Calculated properties

formula	symmetry	case	method	remark	result	experiment
Mg2HgS2Te	Cm	-	PBEsol	-	lowest optical phonon at the zone centre (negative if imaginary) 34.82 cm⁻¹	-
Pb2MgSTeSe	Cm	-	r2SCAN	-	lowest optical phonon at the zone centre (negative if imaginary) 23.54 cm⁻¹	-
Al4B3P3As4	No. 160	-	MACE-MPA-0 (machine-learned potential)	-	lowest optical phonon at the zone centre (negative if imaginary) 40.82 cm⁻¹	-
Cs4Au2AsSb	No. 38	-	PET-OMat-S (machine-learned potential)	-	lowest optical phonon at the zone centre (negative if imaginary) 23.69 cm⁻¹	-
Ti4InSiC2	No. 187	-	PET-OMAD-S (machine-learned potential)	-	lowest optical phonon at the zone centre (negative if imaginary) 78.53 cm⁻¹	-
FePd3Ni4	No. 139	-	PET-OMat-S (machine-learned potential)	-	lowest optical phonon at the zone centre (negative if imaginary) 112.0 cm⁻¹	-
Sr2SnTe3	No. 164	-	PBEsol	-	lowest optical phonon at the zone centre (negative if imaginary) 52.15 cm⁻¹	-
Ga2SeS	R3m	+2% biaxial strain in the (0001) plane	PET-OMat-S+D3(BJ) (machine-learned potential)	-	lowest optical phonon at the zone centre (negative if imaginary) 56.96 cm⁻¹	-
Pb3Ge5	No. 160	-	MACE-MPA-0 (machine-learned potential)	-	lowest optical phonon at the zone centre (negative if imaginary) 11.50 cm⁻¹	-
C7H10N2O2	No. 2	-	r²SCAN+D3(BJ)	-	lowest optical phonon at the zone centre (negative if imaginary) 55.06 cm⁻¹	-
La4MgIn3	R-3m	-	PBEsol	-	lowest optical phonon at the zone centre (negative if imaginary) 54.62 cm⁻¹	-
UBC	No. 63	-	r2SCAN	-	lowest optical phonon at the zone centre (negative if imaginary) 129.2 cm⁻¹	-
KInAs	No. 12	-	MACE-MPA-0 (machine-learned potential)	-	lowest optical phonon at the zone centre (negative if imaginary) 66.46 cm⁻¹	-
HfFePb2O6	No. 225	-	SevenNet-0 (machine-learned potential)	-	lowest optical phonon at the zone centre (negative if imaginary) -138.6 cm⁻¹	-
TaNbCr2Mo2	No. 44	-	PET-OMat-S (machine-learned potential)	-	lowest optical phonon at the zone centre (negative if imaginary) 117.1 cm⁻¹	-
CdBe4S2Se3	No. 119	-	PBEsol	-	lowest optical phonon at the zone centre (negative if imaginary) 47.66 cm⁻¹	-
Ga2TeSe	No. 186	-0.8% biaxial strain in the (0001) plane	rev-vdW-DF2	-	lowest optical phonon at the zone centre (negative if imaginary) 14.22 cm⁻¹	-
C6H6N2O2Te	P-1	-	MACE-MPA-0+D3(BJ) (machine-learned potential)	-	lowest optical phonon at the zone centre (negative if imaginary) 33.35 cm⁻¹	-
TlHCl2	No. 11	-	r²SCAN+rVV10	doubtful: it relaxed to a cell whose proportions differ from the given one's by over 8%	lowest optical phonon at the zone centre (negative if imaginary) 22.70 cm⁻¹	-
CaGaAsO	No. 186	-	SevenNet-l3i5 (machine-learned potential)	-	lowest optical phonon at the zone centre (negative if imaginary) 48.81 cm⁻¹	-
IrPtCu3Al5	No. 99	-	MACE-MPA-0 (machine-learned potential)	-	lowest optical phonon at the zone centre (negative if imaginary) 53.98 cm⁻¹	-
AgNbWO6	No. 113	-	PET-OMAD-S (machine-learned potential)	-	lowest optical phonon at the zone centre (negative if imaginary) -32.99 cm⁻¹	-
ZrRh6Au2	No. 71	-	PET-MAD-S 1.6 (machine-learned potential)	-	lowest optical phonon at the zone centre (negative if imaginary) 89.52 cm⁻¹	-
VIrCoNi	No. 47	-	LDA	-	lowest optical phonon at the zone centre (negative if imaginary) 151.4 cm⁻¹	-
Zr2Ru3PdSi2Ge	No. 38	-	PET-OMat-S (machine-learned potential)	-	lowest optical phonon at the zone centre (negative if imaginary) 86.41 cm⁻¹	-
Ge2N2O	No. 36	+2% uniaxial strain along [010], other dimensions held	PBEsol	-	lowest optical phonon at the zone centre (negative if imaginary) 139.1 cm⁻¹; mean electronic relative permittivity 4.109; long-wavelength refractive index (mean over directions) 2.027	Ge2N2O (phase not stated): refractive index = 1.8 (film, GeO2 layer nitrided by long ammonia anneal)
Fe2Pt7	No. 189	-	EAM (force field)	-	lowest optical phonon at the zone centre (negative if imaginary) 17.52 cm⁻¹	-
C8H6F3NO	No. 2	-	r²SCAN+D3(BJ)	-	lowest optical phonon at the zone centre (negative if imaginary) 40.67 cm⁻¹	-
CaTiNb2O8	I-4m2	-	MACE-MPA-0 (machine-learned potential)	-	lowest optical phonon at the zone centre (negative if imaginary) -201.8 cm⁻¹	-
Mg2LaTaO6	No. 148	-	PBEsol	-	lowest optical phonon at the zone centre (negative if imaginary) 75.32 cm⁻¹	-
Zr8W	I4/mmm	-	PET-OMAD-S (machine-learned potential)	-	lowest optical phonon at the zone centre (negative if imaginary) -46.37 cm⁻¹	-
Ag2CuIn4	No. 12	-	PET-OMat-S (machine-learned potential)	-	lowest optical phonon at the zone centre (negative if imaginary) 41.03 cm⁻¹	-